Computed values

- K₂Fe₂AlGaH₁₂ (C2): r2SCAN meta-GGA density 2.651 g/cm³, mean distance to the nearest neighbour 1.704 Å, lattice constant a 12.47 Å, lattice constant b 7.440 Å, lattice constant c 4.294 Å, β of the conventional cell 110.1 °
- Zr₄As₃N (Pm3̄m): r2SCAN meta-GGA density 6.769 g/cm³, mean distance to the nearest neighbour 2.645 Å, lattice constant a 5.291 Å, mean distance from N to its 6 nearest neighbours 2.645 Å, mean distance from As to its 6 nearest neighbours 2.645 Å
- Mg₂Hg₂TeSe₃ (Pm): r2SCAN meta-GGA density 5.724 g/cm³, mean distance to the nearest neighbour 2.623 Å, lattice constant a 6.174 Å, lattice constant b 4.394 Å, lattice constant c 8.708 Å, β of the conventional cell 90.15 °
- La₂CuAuIn₆ (Amm2): DFT (PBEsol) density 8.481 g/cm³, mean distance to the nearest neighbour 2.737 Å, lattice constant a 6.455 Å, lattice constant b 6.429 Å, lattice constant c 11.58 Å, mean distance from Cu to its 5 nearest neighbours 2.580 Å
- PtCo₂CuRuAl₅ (Cm): r2SCAN meta-GGA density 7.344 g/cm³, mean distance to the nearest neighbour 2.442 Å, lattice constant a 12.01 Å, lattice constant b 4.008 Å, lattice constant c 6.869 Å, β of the conventional cell 123.1 °
- Sr₂PtPd₃Al₄ (P4̄m2): r2SCAN meta-GGA density 6.626 g/cm³, mean distance to the nearest neighbour 2.699 Å, mean distance from Pt to its 4 nearest neighbours 2.517 Å
- Ta₂Nb₄Al₇ (R3̄m): r2SCAN meta-GGA density 7.263 g/cm³, mean distance to the nearest neighbour 2.634 Å, lattice constant a 5.145 Å, lattice constant c 27.60 Å, mean distance from Ta to its 8 nearest neighbours 2.786 Å, mean distance from Nb to its 8 nearest neighbours 2.945 Å
- CsRb₃Au₄O₄ (Imm2): HSE06 hybrid DFT density 6.737 g/cm³, mean distance to the nearest neighbour 2.325 Å, lattice constant a 5.990 Å, lattice constant b 10.18 Å, lattice constant c 10.04 Å, mean distance from Rb to its 4 nearest neighbours 2.957 Å
- Hf2Fe2Ir4Co3NiGa4 (Fmm2): DFT (PBEsol) density 13.62 g/cm³, mean distance to the nearest neighbour 2.545 Å, lattice constant a 7.956 Å, lattice constant b 7.977 Å, lattice constant c 13.46 Å, mean distance from Co to its 13 nearest neighbours 2.710 Å
- GaAl₃As₃Bi (R3m): HSE06 hybrid DFT density 4.857 g/cm³, mean distance to the nearest neighbour 2.512 Å, lattice constant a 8.272 Å, lattice constant c 10.12 Å, mean distance from As to its 4 nearest neighbours 2.495 Å
- LiAgF₂ (P4/mmm): r2SCAN meta-GGA density 4.865 g/cm³, mean distance to the nearest neighbour 2.348 Å, mean distance from Li to its 6 nearest neighbours 2.354 Å, mean distance from Ag to its 6 nearest neighbours 2.354 Å
- Ir₄Co₃Ru₂ (Imm2): DFT (PBEsol) density 16.73 g/cm³, mean distance to the nearest neighbour 2.583 Å, lattice constant a 3.710 Å, lattice constant b 7.869 Å, lattice constant c 7.805 Å, mean distance from Co to its 12 nearest neighbours 2.613 Å
- BaMg₆Ag₂Au₂ (Amm2): r2SCAN meta-GGA density 6.096 g/cm³, mean distance to the nearest neighbour 2.847 Å, lattice constant a 4.453 Å, lattice constant b 7.948 Å, lattice constant c 13.74 Å, mean distance from Ag to its 8 nearest neighbours 2.905 Å
- Ba₇PbSi₄O₁₆ (Pm): r2SCAN meta-GGA density 5.777 g/cm³, mean distance to the nearest neighbour 1.918 Å, lattice constant a 7.496 Å, lattice constant b 5.783 Å, lattice constant c 10.19 Å, β of the conventional cell 90.23 °
- RbKAg2Cl6 (P-1): r2SCAN meta-GGA density 3.210 g/cm³, mean distance to the nearest neighbour 2.534 Å, lattice constant a 4.296 Å, lattice constant b 8.223 Å, lattice constant c 8.971 Å, mean distance from K to its 8 nearest neighbours 3.293 Å
- Tl₂LiAgI₂Cl₂ (Pmm2): HSE06 hybrid DFT density 5.328 g/cm³, mean distance to the nearest neighbour 2.833 Å, lattice constant a 4.362 Å, lattice constant b 5.612 Å, lattice constant c 10.80 Å, mean distance from I to its nearest neighbour 3.070 Å
- AlGa₃TeS₂Se (Cm): rev-vdW-DF2 density 4.239 g/cm³, mean distance to the nearest neighbour 2.426 Å, lattice constant a 32.70 Å, lattice constant b 3.785 Å, lattice constant c 6.487 Å, β of the conventional cell 98.47 °
- In₃GaSb₄Se₄Te₈ (Pm): rev-vdW-DF2 density 6.277 g/cm³, mean distance to the nearest neighbour 2.880 Å, lattice constant a 7.359 Å, lattice constant b 4.199 Å, lattice constant c 19.42 Å, β of the conventional cell 99.48 °
- Pd₃TeSe₃ (Cm): r2SCAN meta-GGA density 7.796 g/cm³, mean distance to the nearest neighbour 2.580 Å, lattice constant a 12.97 Å, lattice constant b 3.952 Å, lattice constant c 6.524 Å, β of the conventional cell 119.4 °
- LiAg₄Cu (Amm2): r2SCAN meta-GGA density 8.670 g/cm³, mean distance to the nearest neighbour 2.777 Å, lattice constant a 4.544 Å, lattice constant b 2.858 Å, lattice constant c 14.80 Å, mean distance from Ag to its 12 nearest neighbours 2.835 Å
- KRb₂Ag₃O₆ (P2/m): r2SCAN meta-GGA density 5.183 g/cm³, mean distance to the nearest neighbour 2.231 Å, lattice constant a 4.803 Å, lattice constant b 5.972 Å, lattice constant c 7.096 Å, β of the conventional cell 97.70 °
- PtCu₂Ag₃ (Cm): r2SCAN meta-GGA density 11.92 g/cm³, mean distance to the nearest neighbour 2.597 Å, lattice constant a 9.467 Å, lattice constant b 2.839 Å, lattice constant c 7.277 Å, β of the conventional cell 113.1 °
- PbInGaO₄ (Imma): HSE06 hybrid DFT density 7.886 g/cm³, mean distance to the nearest neighbour 2.082 Å, lattice constant a 6.123 Å, lattice constant b 6.981 Å, lattice constant c 8.981 Å, mean distance from In to its 6 nearest neighbours 2.218 Å
- Mg₃CdZn₂Te₃S₃ (Pm): DFT (PBEsol) density 4.181 g/cm³, mean distance to the nearest neighbour 2.490 Å, lattice constant a 7.236 Å, lattice constant b 4.225 Å, lattice constant c 20.78 Å, β of the conventional cell 96.29 °
- Bi₅SbTe₈S (Cm): r2SCAN+D3(BJ) density 7.268 g/cm³, mean distance to the nearest neighbour 3.005 Å, lattice constant a 22.53 Å, lattice constant b 4.331 Å, lattice constant c 10.69 Å, β of the conventional cell 103.4 °
- YbAu₃ (Pmmn): r2SCAN meta-GGA density 16.18 g/cm³
- Sc₈Rh₄Co₂NiPd (P2/m): r2SCAN meta-GGA density 6.712 g/cm³, mean distance to the nearest neighbour 2.728 Å, lattice constant a 7.834 Å, lattice constant b 4.511 Å, lattice constant c 7.846 Å, β of the conventional cell 109.8 °
- Ta₅Ni (Cmmm): r2SCAN meta-GGA density 15.84 g/cm³, mean distance to the nearest neighbour 2.728 Å, lattice constant a 4.587 Å, lattice constant b 13.29 Å, lattice constant c 3.313 Å, mean distance from Ta to its 8 nearest neighbours 2.804 Å
- TaNb₃P₈ (P1): r2SCAN meta-GGA density 6.112 g/cm³, mean distance to the nearest neighbour 2.456 Å, lattice constant a 4.726 Å, lattice constant b 6.585 Å, lattice constant c 6.833 Å, mean distance from Nb to its 11 nearest neighbours 2.761 Å
- Nb2Mn2Ru2AlGa (P-4m2): DFT (PBEsol) density 8.979 g/cm³, mean distance to the nearest neighbour 2.610 Å, mean distance from Ga to its 8 nearest neighbours 2.619 Å, mean distance from Al to its 8 nearest neighbours 2.609 Å
- Ta2NbRu3GeSi2 (Amm2): r2SCAN meta-GGA density 10.98 g/cm³, mean distance to the nearest neighbour 2.512 Å, lattice constant a 3.852 Å, lattice constant b 10.96 Å, lattice constant c 6.351 Å, mean distance from Ta to its 15 nearest neighbours 2.956 Å
- TaNbCr₂B₄ (Cm): r2SCAN meta-GGA density 8.867 g/cm³, mean distance to the nearest neighbour 2.042 Å, lattice constant a 8.879 Å, lattice constant b 6.066 Å, lattice constant c 6.268 Å, β of the conventional cell 110.9 °